Calculated properties

1. CaPt2AlSi in P4/nmm: PET-OMat-S (machine-learned potential) V/N 18.2 Å³/atom